InZrSe2 (P-3m1) by r2SCAN → density 5.90 g/cm³, energy above competing phases 52 meV/atom, cohesive energy 4.42 eV/atom, states at Fermi level 0.40 per eV per atom
CaY$_{2}$PPo$_{2}$ (P$\bar{3}$m1, trigonal) by r2SCAN+rVV10 → density 6.42 g/cm³, energy above competing phases 32 meV/atom, cohesive energy 4.83 eV/atom, states at Fermi level 0.28 per eV per atom
CuW$_{2}$N$_{3}$ (P6$_{3}$/mmc, hexagonal) by r2SCAN → density 12.17 g/cm³, energy above competing phases 58 meV/atom, cohesive energy 6.11 eV/atom, states at Fermi level 0.25 per eV per atom
LiCuS (Cmme, orthorhombic) by r2SCAN+D4 → density 3.40 g/cm³, energy above competing phases 53 meV/atom
K$_{2}$Sn$_{2}$Ge$_{2}$O$_{7}$ (P$\bar{3}$m1, trigonal) by r2SCAN → density 4.30 g/cm³, energy above competing phases -43 meV/atom, cohesive energy 4.58 eV/atom
LiCoNbSe$_{4}$ (R3m, rhombohedral) by r2SCAN → density 5.92 g/cm³, cohesive energy 4.09 eV/atom, states at Fermi level 0.505 per eV per atom
MgRuB (P6$_{2}$22, hexagonal) by r2SCAN → density 5.70 g/cm³, cohesive energy 4.92 eV/atom, states at Fermi level 0.144 per eV per atom
r-boron nitride by r2SCAN → density 2.22 g/cm³, energy above competing phases -1242 meV/atom, cohesive energy 6.87 eV/atom; vs lab value: density 2.25 g/cm³ (rhombohedral); BN (phase not stated): cohesive energy 6.68 eV per atom (tetrahedrally bonded form)
CsAgTe (Pmma) by r2SCAN+rVV10 → density 5.16 g/cm³, energy above competing phases 43 meV/atom, cohesive energy 2.88 eV/atom
Sr$_{2}$Fe$_{2}$F$_{10}$·H$_{2}$O (Cmce, orthorhombic) by r2SCAN+U → density 3.92 g/cm³, energy above competing phases -11 meV/atom
NaTe2O6 (P1) by r2SCAN → density 4.88 g/cm³, energy above competing phases 39 meV/atom, cohesive energy 3.71 eV/atom
RbTeSe (Cm) by r2SCAN+rVV10 → density 4.12 g/cm³, cohesive energy 2.76 eV/atom
DyPdSn (Pnma, orthorhombic) by r2SCAN → density 9.79 g/cm³, energy above competing phases 8 meV/atom, states at Fermi level 0.41 per eV per atom
NaAuSb (F-43m) by r2SCAN → density 7.92 g/cm³, energy above competing phases 77 meV/atom, cohesive energy 2.70 eV/atom, states at Fermi level 0.47 per eV per atom
CsTc$_{2}$As$_{2}$ (I4/mmm, tetragonal) by r2SCAN → density 6.61 g/cm³, energy above competing phases 81 meV/atom, cohesive energy 4.16 eV/atom, states at Fermi level 0.49 per eV per atom
Li2Ni12P7 (P-6) by r2SCAN → density 6.39 g/cm³, energy above competing phases -16 meV/atom, cohesive energy 4.55 eV/atom, states at Fermi level 0.52 per eV per atom
Zr$_{6}$CuGa (Pm$\bar{3}$, cubic) by r2SCAN → density 6.95 g/cm³, energy above competing phases 81 meV/atom, cohesive energy 5.28 eV/atom, states at Fermi level 0.97 per eV per atom
BaAuIn$_{3}$ (I4mm, tetragonal) by r2SCAN → density 8.09 g/cm³, energy above competing phases -20 meV/atom, cohesive energy 3.15 eV/atom, states at Fermi level 0.39 per eV per atom
double perovskite Ba$_{2}$YSbO$_{6}$ (Fm$\bar{3}$m, cubic) by r2SCAN → density 6.44 g/cm³, energy above competing phases -110 meV/atom, cohesive energy 5.73 eV/atom
LiTiPd2 (P4/mmm) by r2SCAN → density 7.67 g/cm³, energy above competing phases 6 meV/atom, cohesive energy 4.15 eV/atom, states at Fermi level 0.73 per eV per atom
Sr$_{3}$RhSi (P4/nmm, tetragonal) by PBEsol → density 3.81 g/cm³, states at Fermi level 0.59 per eV per atom
K$_{2}$SiTe$_{3}$ (C2/m, monoclinic) by r2SCAN+rVV10 → density 3.60 g/cm³, cohesive energy 3.12 eV/atom
CsMo$_{2}$SbO$_{8}$ (Pccm, orthorhombic) by r2SCAN → density 4.86 g/cm³, cohesive energy 5.09 eV/atom
YNi$_{2}$Zn$_{3}$ (P6/mmm, hexagonal) by PBEsol → density 7.54 g/cm³, states at Fermi level 0.60 per eV per atom
KNaTa$_{2}$S$_{4}$ (P$\bar{3}$m1, trigonal) by r2SCAN → density 6.11 g/cm³, energy above competing phases 26 meV/atom, cohesive energy 5.06 eV/atom
MgNiAl2 (Fm-3m) by r2SCAN → density 3.99 g/cm³, energy above competing phases 278 meV/atom, cohesive energy 3.52 eV/atom, states at Fermi level 0.39 per eV per atom
SiH (P21/m) by r2SCAN+rVV10 → density 1.70 g/cm³, cohesive energy 3.53 eV/atom
RbCuTe (Pnma) by r2SCAN+rVV10 → density 4.57 g/cm³, energy above competing phases 40 meV/atom, cohesive energy 3.14 eV/atom
yttrium monoiodide (R$\bar{3}$m, rhombohedral) by r2SCAN+rVV10 → density 5.06 g/cm³, energy above competing phases 23 meV/atom, cohesive energy 3.99 eV/atom, states at Fermi level 0.56 per eV per atom
Hg$_{3}$Cl$_{2}$ (C2/m, monoclinic) by r2SCAN+rVV10 → density 8.46 g/cm³, energy above competing phases 20 meV/atom, cohesive energy 1.54 eV/atom
lanthanum oxytelluride (I4/mmm, tetragonal) by r2SCAN → density 6.47 g/cm³, energy above competing phases -220 meV/atom, cohesive energy 6.46 eV/atom
HoBeSi (P6$_{3}$/mmc, hexagonal) by r2SCAN → density 6.51 g/cm³, energy above competing phases -55 meV/atom, states at Fermi level 0.39 per eV per atom